Calculated properties

Q: What does r²SCAN+rVV10 give for monolayer MoS2, after adsorbing 2.9 F per nm² (1.40 nm² cell) (remark: a rebuilt layer, which a real surface needn't reach; from a provisional projection; its electronic state is in doubt)?
A: The pre-modification ⟨ICOHP(Mo–S)⟩ over unbroken backbonds of outward-displaced surface Mo coordinated by 3 added F is -3.46 eV and the mean post-modification ICOHP of the unbroken back bonds to sulfur for a lifted surface molybdenum atom bonded to 3 of the added fluorine atoms is -5.88 eV.